Computed values

At the DFT (PBEsol) level, In3GaP3As (space group R3m) (+2% biaxial strain in the (0001) plane, other dimensions held) shows a ΔE vs. the undeformed cell of 9.059 meV/atom and a mean in-plane stress (negative in compression) of 2.861 GPa.
At the DFT (PBEsol) level, As3BGa2 (space group P3m1, #156) ((0001) biaxial strain, ε∥ = +2%, ε⊥ = 0) shows a ΔE vs. the undeformed cell of 9.178 meV/atom and a mean in-plane stress (negative in compression) of 3.568 GPa.
According to GFN1-xTB (tight binding), wurtzite InN (space group P6_3mc, #186) (biaxial ε∥ = -0.75%, (0001) plane) has a ΔE vs. the undeformed cell of 0.811 meV/atom and a mean in-plane stress (negative in compression) of -1.003 GPa.
At the PET-OMAD-S (machine-learned potential) level, AgCuO2 (space group C2/m, #12) (biaxial ε∥ = -2%, (001) plane) shows a ΔE vs. the undeformed cell of 4.040 meV/atom and a mean in-plane stress (negative in compression) of -2.659 GPa.
At the MACE-MPA-0 (machine-learned potential) level, ordered NiGe0.125Si0.875 (space group Cm, #8) ((001) biaxial strain, ε∥ = -1.5%, ε⊥ = 0) shows a ΔE vs. the undeformed cell of 6.074 meV/atom and a mean in-plane stress (negative in compression) of -5.537 GPa.
At the PBE+D3(BJ) level, ordered Hf0.75Zr0.25Se2 (space group P2/m, #10) (biaxial ε∥ = +0.75%, (100) plane) shows a ΔE vs. the undeformed cell of 1.096 meV/atom and a mean in-plane stress (negative in compression) of 1.017 GPa.
At the non-SCC DFTB (tight binding) level, β-quartz O2Si ((0001) biaxial strain, ε∥ = -3%, ε⊥ = 0) shows a ΔE vs. the undeformed cell of 22.52 meV/atom and a mean in-plane stress (negative in compression) of -9.603 GPa.
At the rigid-ion Morse (force field) level, Ba2O6TiZr (space group P4/mmm, #123) (biaxial ε∥ = +1%, (100) plane) shows a ΔE vs. the undeformed cell of 2.897 meV/atom and a mean in-plane stress (negative in compression) of 3.319 GPa.
At the MACE-MPA-0 (machine-learned potential) level, ordered Sc0.5In0.5N (space group C2/m, #12) (biaxial ε∥ = +4.5%, (001) plane) shows a ΔE vs. the undeformed cell of 42.42 meV/atom and a mean in-plane stress (negative in compression) of 11.15 GPa.
At the PET-OMat-S (machine-learned potential) level, IrCo (space group R-3m) (+3.6% uniaxial strain along [11-20], other dimensions held) shows a ΔE vs. the undeformed cell of 20.97 meV/atom and a uniaxial tensile stress (negative in compression) of 13.83 GPa.
At the GFN1-xTB (tight binding) level, ordered Ga0.5Al0.5As (space group Cm, #8) (biaxial ε∥ = -0.8%, (100) plane) shows a ΔE vs. the undeformed cell of 1.236 meV/atom and a mean in-plane stress (negative in compression) of -1.102 GPa.
At the PET-OMat-S (machine-learned potential) level, CuGaInO4 (space group R3m, #160) (-0.75% uniaxial strain parallel to [11-20]) shows a ΔE vs. the undeformed cell of 0.214 meV/atom and a uniaxial tensile stress (negative in compression) of -0.743 GPa.